## a free-standing (011) film of 8 cation layers cut from polar orthorhombic (Pca21) ZrO2, polar axis c, at -3% biaxial strain, with 1 × (OH⁻ added on the positive face and H⁺ added on the negative face) per 36 Å² cell
LDA on r2SCAN+rVV10 geometries results
remark: not checked against measurements; the bare film is only metastable; it may have no barrier to the lower form; only metastable
H₂O adsorption energy per pair of charges placed on the faces, relative to the clean slab (negative if exothermic): -4.508 eV

## free-standing Hf₀.₅Zr₀.₅O₂ slab (parent phase: polar orthorhombic Pca21, orientation: (010), cation layers: 6), polar axis c, Hf and Zr in alternate planes, with 4 H2O taken up on each face per 27 Å² cell
r2SCAN on r2SCAN+rVV10 geometries results
remark: the same calculation in r2SCAN+rVV10 missed its lab check; the bare film is only metastable
E_ads per H₂O on the clean slab (negative if exothermic): -1.200 eV

## a free-standing (001) film of 6 cation layers cut from tetragonal (P42/nmc) HfO2, indexed on a 3.6 × 3.6 × 5.2 Å cell, with 2 × (O replaced by NH) on each face per 25 Å² cell
LDA on r2SCAN+rVV10 geometries results
remark: not checked against measurements; the bare film is only metastable; it may have no barrier to the lower form; only metastable
ΔE per O → NH substitution vs. the bare slab (NH₃ in, H₂O out, negative if favorable): 0.999 eV